Simulation summary

[ωB97M-V//r2SCAN+rVV10] a-SiO2 slab with 4.1 surface OH per nm², reaction Ru(C6H6)(chd) → Ru(C6H6)* + chd (with further changes of bonds; Ru(C6H6)(chd) = (benzene)(1,3-cyclohexadiene)ruthenium), A = 1.45 nm² per cell (remark: not checked against measurements; one patch of a glass that a learned potential made; the slab has a lower form): reaction energy from the separated reactants to the separated products, with the surface annealed = 0.85 eV
[rev-vdW-DF2] cyclo[C(CHC)CHCHCHCHCH](ads) + O(ads) → cyclo[C(CHC)CHCCHCHCH](ads) + OH(ads) on Ru(10-11) (remark: not checked against measurements): reaction energy at infinite separation of the adsorbed species = 0.82 eV
[r2SCAN+rVV10] fluorinated β-phase Ga2O3(010) with 11.6 F per square nanometre, ligand transfer F* + SiCl4 → Cl* + SiFCl3, which hands Cl to a top Ga atom (originally bonded to 3 F and 2 O), surface area of 1.37 nm² per cell (remark: not checked against measurements; the ligand ends on another atom; the surface is metastable, as it has a lower form): reaction energy from the separated reactants to the separated products = -0.87 eV
[rev-vdW-DF2] cyclo[C(CH2CH3)(SiCl2)CHCHCHCH]* -> cyclo[C(CH2CH3)(SiCl)CHCHCHCH]* + Cl* on Si-terminated CoSi2(111) (remark: not checked against measurements): reaction energy at infinite separation of the adsorbed species = 0.04 eV
[optB88-vdW//rev-vdW-DF2] decomposition of chemisorbed or physisorbed CH3CHCH to surface-bound CH3CCH and H on Al/Co-terminated CoAl(110) (remark: not checked against measurements): reaction energy at infinite separation of the adsorbed species = -0.71 eV
[r2SCAN+rVV10//rev-vdW-DF2] reaction Ti(N(CH3)2)(NH2)(Cp)* + H* → Ti(NH2)(Cp)* + HN(CH3)2* on N/Ti-terminated TiN(100) (remark: this method puts whole depositions too far uphill): reaction energy at infinite separation of the adsorbed species = 0.50 eV
[RPBE//rev-vdW-DF2] ligand-loss step on Al/Sc-terminated Al3Sc(111) (Sc(CH3CH(CH2)CH3)Br2* → ScBr2* + CH3CH(CH2)CH3*) (remark: this method puts whole depositions too far uphill): reaction energy at infinite separation of the adsorbed species = 0.19 eV
[rev-vdW-DF2] CNH2* → CNH* + H* on the Al-terminated RuAl(100) surface (remark: not checked against measurements): reaction energy at infinite separation of the adsorbed species = -0.40 eV
[rev-vdW-DF2//r2SCAN+rVV10] otherwise H-covered Si(001) with a (2×1) reconstruction, reaction Si2H5* → SiH* + SiH4(g) (elimination from an adsorbed fragment; the group's SiH3 leaves with one of its own H atoms) at the two atoms of one dimer (Si-Si2H5 and Si-H), A = 2.36 nm² per surface cell (remark: not checked against measurements): ΔE_rxn (separated products) = 1.88 eV, ΔE_rxn (adsorbed products, before desorption) = 1.65 eV, E_des (product) = 0.23 eV
[rev-vdW-DF2] the reaction Rh(CH2CHCH2)(CO)2* → Rh(CO)2* + CH2CHCH2* on Rh(111) (remark: this method puts whole depositions too far uphill): reaction energy at infinite separation of the adsorbed species = -0.18 eV
[RPBE//rev-vdW-DF2] the reaction CH3CHC* → CH2CHC* + H* on Mo(321) (remark: not checked against measurements): reaction energy at infinite separation of the adsorbed species = -0.91 eV
[rev-vdW-DF2 on r2SCAN+rVV10 geometries] porous organosilica glass (SiCOH) with Me/Si = 2/3 (simulation cell: Si27C18O45H54), reaction Si-CH3 + HF → Si-F + CH4 of one molecule with one Si-CH3 bond, at one 1.84 Å bond picked for a low transition state, with the attacked Si bonded to O at 1.62, O at 1.62, O at 1.63 and C at 1.84 Å, and the leaving C to H at 1.09, H at 1.10, H at 1.10 and Si at 1.84 Å at angles of 110°, 111° and 111° to the bond (remark: the same calculation in r2SCAN+rVV10 missed its lab check on reaction energies; the glass is a bond-switching model): E_products − E_reactants (free molecule and empty glass as reactants, byproduct removed to the gas phase) = -1.42 eV
[rev-vdW-DF2] reaction TiF4* + SiH3* → TiF3* + SiH3F* on Si-terminated C49-TiSi2(021) (axes a < c < b) (remark: this method puts whole depositions too far uphill; the surface itself rearranges): reaction energy at infinite separation of the adsorbed species = -0.11 eV
[RPBE//rev-vdW-DF2] *NH3 + *I → *NH2 + *HI on the mixed Al/Ir-terminated IrAl(110) surface (remark: not checked against measurements): reaction energy at infinite separation of the adsorbed species = 1.67 eV
[r2SCAN+rVV10] a-TiO2 slab with 4.1 surface OH per nm², reaction O-H* + MoO2Cl2 → O-MoO2Cl* + HCl at a full inhibitor layer of butylphosphonic acid (bound by BuPO3H2 + OH* → PC4H10O3* + H2O; 3.4 per nm²), less one molecule per cell,, A = 1.46 nm² per cell (remark: not checked against measurements; one patch of a glass that a learned potential made; the reference layer relaxed to a lower form; the separated products may be too high): reaction energy from the separated reactants to the separated products = 1.08 eV
[RPBE//rev-vdW-DF2] CHOH* → CH* + OH* on Pt(111) (remark: not checked against measurements): reaction energy at infinite separation of the adsorbed species = 0.41 eV
[r2SCAN+rVV10//rev-vdW-DF2] bond scission in Ta(CH3)2* to give Ta(CH3)* and CH3* on the N-terminated ε-TaN(10-11) slab (remark: this method puts whole depositions too far uphill): reaction energy at infinite separation of the adsorbed species = 0.13 eV
[rev-vdW-DF2 on r2SCAN+rVV10 geometries] amorphous SiO_x network with stoichiometry x = 1.5 (represented by Si44O66), reaction Si-Si + HF → Si-F + H-Si of one molecule with one Si-Si bond, one typical bond, r = 2.33 Å, attacked Si with CN_O = 1 and CN_Si = 3, leaving Si with CN_O = 3 and CN_Si = 1, leaving-atom angles to the bond 105°/110°/115° (remark: the same calculation in r2SCAN+rVV10 missed its lab check on reaction energies; the glass is a bond-switching model): E(product) − E(empty glass) − E(free molecule) = -0.65 eV
[rev-vdW-DF2//r2SCAN+rVV10] clean W(110), reaction SiMe2(nOct)(NMe2) → SiMe2(nOct)* + NMe2* (SiMe2(nOct)(NMe2) = (dimethylamino)dimethyl(octyl)silane), A = 1.48 nm² per cell (remark: not checked against measurements): reaction energy from the separated reactants to the adsorbed products, with the surface annealed = -2.95 eV
[r2SCAN+rVV10//rev-vdW-DF2] Ir(CH2CHCH2)(CH2CCH2)* → Ir(CH2CHCH2)* + CH2CCH2* on Ir(211) (remark: this method puts whole depositions too far uphill): reaction energy at infinite separation of the adsorbed species = -0.16 eV
[optB88-vdW//rev-vdW-DF2] COOH* → CO* + OH* on Ni(111) (remark: not checked against measurements): reaction energy at infinite separation of the adsorbed species = -1.07 eV
[optB88-vdW//rev-vdW-DF2] AlI3* → AlI2* + I* on the Al-terminated Al3Ta(110) surface (remark: this method puts whole depositions too far uphill): reaction energy at infinite separation of the adsorbed species = 0.24 eV
[optB88-vdW//rev-vdW-DF2] AlClI2* → AlI2* + Cl* on the Al-terminated Al3Ti(110) surface (remark: this method puts whole depositions too far uphill): reaction energy at infinite separation of the adsorbed species = 0.12 eV
[RPBE//r2SCAN+rVV10] hydroxylated α-Al2O3(0001) surface (15.3 bridging OH nm⁻²), reaction O-H* + O-Zr(NMe2)3* → (O)2Zr(NMe2)2* + HNMe2 (later ligand exchange; following O-H* + Zr(NMe2)4 → O-Zr(NMe2)3* + HNMe2; the grafted Zr is bonded to one O and two OH of the surface), A = 1.37 nm² per surface cell (remark: not checked against measurements): ΔE_rxn (separated products) = -0.50 eV, reaction energy to separated products at the most favorable site found = -0.83 eV, ΔE_rxn (adsorbed products, before desorption) = -0.16 eV, E_des (product) = -0.34 eV